Calculated properties

ZnNi9O10 in P-1 by r²SCAN+U → vibrational contribution to the free energy at 50 K 59 meV/atom, vibrational contribution to the free energy at 100 K 58 meV/atom, vibrational contribution to the free energy at 200 K 51 meV/atom, vibrational contribution to the free energy at 298 K 35 meV/atom, vibrational contribution to the free energy at 600 K -51 meV/atom, vibrational contribution to the free energy at 1000 K -221 meV/atom
monoclinic BaSF in C2/m by r2SCAN → vibrational contribution to the free energy at 50 K 32 meV/atom, vibrational contribution to the free energy at 100 K 28 meV/atom, vibrational contribution to the free energy at 200 K 8 meV/atom, vibrational contribution to the free energy at 298 K -22 meV/atom, vibrational contribution to the free energy at 600 K -158 meV/atom, vibrational contribution to the free energy at 1000 K -397 meV/atom
Ca3CuIrO6 in C2/c by r2SCAN → vibrational contribution to the free energy at 50 K 58 meV/atom, vibrational contribution to the free energy at 100 K 56 meV/atom, vibrational contribution to the free energy at 200 K 46 meV/atom, vibrational contribution to the free energy at 298 K 28 meV/atom, vibrational contribution to the free energy at 600 K -65 meV/atom, vibrational contribution to the free energy at 1000 K -246 meV/atom
cubic Ba2BiScO6 in Fm-3m by r2SCAN → vibrational contribution to the free energy at 50 K 51 meV/atom, vibrational contribution to the free energy at 100 K 49 meV/atom, vibrational contribution to the free energy at 200 K 35 meV/atom, vibrational contribution to the free energy at 298 K 13 meV/atom, vibrational contribution to the free energy at 600 K -94 meV/atom, vibrational contribution to the free energy at 1000 K -293 meV/atom